Simulation summary

Task: estimate the rev-vdW-DF2//r2SCAN+rVV10 result for the reaction LaBr* + F* + HBr(g) → LaBr2* + HF(g) at a top La atom (originally bonded to 9 F) on LaF3(0001) surface (1.33 nm² cell) (remark: not checked against measurements).
Answer: ligand uptake energy (negative = exothermic) -0.13 eV

Q: What does r²SCAN give for an In atom (with a share of the trapped electrons; neighbours O at 2.04, 2.10 and 2.10 Å; nearest metal Zn at 2.79 Å; 1.73 Å from the defect) at an O vacancy (charge 0; the missing O was bonded to 2 In and 1 Ga; nearest metals In at 1.7 Å, Ga at 1.7 Å, In at 1.8 Å, Zn at 3.4 Å and In at 3.8 Å) in reduced-density amorphous InGaZnO4 (ρ = 4.75 g cm⁻³) (remark: a learned potential made the glass)?
A: The excess s-electron population in the atomic sphere over that of the same atom in the absence of the defect is 0.07.

Q: What does transition-state theory on r2SCAN+rVV10 give for the reaction Te (adatom) + As (top layer) → Te (top layer) + As (adatom) (an adatom's exchange into the top layer) on clean (110) face of InAs (1.57 nm² cell) (remark: not checked against measurements; a lower path may exist)?
A: The log₁₀ of the first-order rate constant for barrier crossing at 400 °C, in s⁻¹ is 3.6, the log₁₀ of the first-order rate constant for barrier crossing at 550 °C, in s⁻¹ is 5.2 and the log₁₀ of the first-order rate constant for barrier crossing at 700 °C, in s⁻¹ is 6.4.

Q: What does LDA give for a rock-salt MgO supercell with 1 of its 16 Mg atoms replaced by Be ((001) film clamped to the lattice of VN, space group Cm, pseudocubic axes a ≤ b, single domain at 0 K and fixed strain) (remark: not checked against measurements; r2SCAN+rVV10 missed a lab check of how strain shifts anatase's soft mode; r2SCAN+rVV10 misses the rise in permittivity seen in real (Be,Mg)O films)?
A: The induced polarization along the film normal at E = 1 MV/cm (softer bias polarity) is 1.04 μC cm⁻² and the dielectric energy storage density under 1 MV/cm perpendicular to the film for the softer field sign is 0.52 J/cm³.